DFT results

Compound; Space group; Method; Result
MgZnAl4; No. 47; DFT-r2SCAN; "EFG V_zz (Mg) -0.31 ×10²¹ V/m²; η_Q(Mg) 0.96; Mg quadrupolar coupling magnitude 1.51 MHz; highest ν_NQR(Mg) 0.403 MHz; EFG V_zz (Zn) 1.81 ×10²¹ V/m²; η_Q(Zn) 0.83"
Tl3BrCl2; No. 71; r²SCAN+rVV10; "EFG V_zz (Br) 0.93 ×10²¹ V/m²; η_Q(Br) 0.51; Br quadrupolar coupling magnitude 6.94 MHz; highest ν_NQR(Br) 3.62 MHz; EFG V_zz (Cl) -0.21 ×10²¹ V/m²; η_Q(Cl) 0.65"
K2Fe(CO3)(PO4); P21/m; r²SCAN+U; "EFG V_zz (K) 1.56 ×10²¹ V/m²; η_Q(K) 0.37; K quadrupolar coupling magnitude 2.27 MHz; highest ν_NQR(K) 1.16 MHz; EFG V_zz (Fe) 4.78 ×10²¹ V/m²; η_Q(Fe) 0.33"
CuNiCoSe4; No. 74; DFT-r2SCAN; "EFG V_zz (Cu) 0.54 ×10²¹ V/m²; η_Q(Cu) 0.63; Cu quadrupolar coupling magnitude 2.89 MHz; highest ν_NQR(Cu) 1.54 MHz; EFG V_zz (Ni) -2.15 ×10²¹ V/m²; η_Q(Ni) 0.22"
LaPtSnSi; No. 11; DFT-r2SCAN; "EFG V_zz (La) 4.12 ×10²¹ V/m²; η_Q(La) 0.71; La quadrupolar coupling magnitude 20.5 MHz; highest ν_NQR(La) 4.16 MHz; EFG V_zz (Sn) -9.53 ×10²¹ V/m²; η_Q(Sn) 0.52"
SrBeAsF; No. 129; DFT-r2SCAN; "EFG V_zz (Sr) -0.107 ×10²¹ V/m²; η_Q(Sr) 0.00; Sr quadrupolar coupling magnitude 0.793 MHz; highest ν_NQR(Sr) 0.132 MHz; EFG V_zz (Be) -0.012 ×10²¹ V/m²; η_Q(Be) 0.00"
TlPbRuCl6; No. 163; r²SCAN+rVV10; "EFG V_zz (Tl) -0.21 ×10²¹ V/m²; η_Q(Tl) 0.00; EFG V_zz (Pb) 15.4 ×10²¹ V/m²; η_Q(Pb) 0.00; EFG V_zz (Ru) 17.5 ×10²¹ V/m²; η_Q(Ru) 0.00"
Fe4Co8Ga3Si; No. 166; DFT-r2SCAN; "EFG V_zz (Si) -0.70 ×10²¹ V/m²; η_Q(Si) 0.00"
Rb3KAg2P2; Pm; r²SCAN+rVV10; "EFG V_zz (K) -1.14 ×10²¹ V/m²; η_Q(K) 0.05; K quadrupolar coupling magnitude 1.67 MHz; highest ν_NQR(K) 0.834 MHz; EFG V_zz (Ag) -23.0 ×10²¹ V/m²; η_Q(Ag) 0.15"
Zr3TiN4; No. 221; DFT-r2SCAN; EFG V_zz (Zr) 0.03 ×10²¹ V/m²
SrCa2Al9; No. 166; DFT-r2SCAN; "EFG V_zz (Sr) 1.64 ×10²¹ V/m²; η_Q(Sr) 0.00; Sr quadrupolar coupling magnitude 12.1 MHz; highest ν_NQR(Sr) 2.01 MHz; EFG V_zz (Ca) 0.28 ×10²¹ V/m²; η_Q(Ca) 0.00"
CuNbO3; No. 62; DFT-r2SCAN; "EFG V_zz (Cu) 6.32 ×10²¹ V/m²; η_Q(Cu) 0.84; Cu quadrupolar coupling magnitude 33.6 MHz; highest ν_NQR(Cu) 18.7 MHz; EFG V_zz (Nb) -3.17 ×10²¹ V/m²; η_Q(Nb) 0.62"
AgPdS4; No. 13; DFT-r2SCAN; "EFG V_zz (Ag) -6.44 ×10²¹ V/m²; η_Q(Ag) 0.38"
Y8P3NS3; No. 166; DFT-r2SCAN; "EFG V_zz (S) -1.23 ×10²¹ V/m²; η_Q(S) 0.40; S quadrupolar coupling magnitude 2.06 MHz; highest ν_NQR(S) 1.06 MHz"
Hf3Ru2Ag; P4/mmm; DFT-r2SCAN; "EFG V_zz (Ru) -0.66 ×10²¹ V/m²; η_Q(Ru) 0.00; Ru quadrupolar coupling magnitude 7.30 MHz; highest ν_NQR(Ru) 2.19 MHz; EFG V_zz (Ag) 3.33 ×10²¹ V/m²; η_Q(Ag) 0.00"
Zr3Ir2Sn3; P-62m; DFT-r2SCAN; "EFG V_zz (Zr) 9.75 ×10²¹ V/m²; η_Q(Zr) 0.24; Zr quadrupolar coupling magnitude 41.5 MHz; highest ν_NQR(Zr) 12.3 MHz; EFG V_zz (Sn) -11.2 ×10²¹ V/m²; η_Q(Sn) 0.15"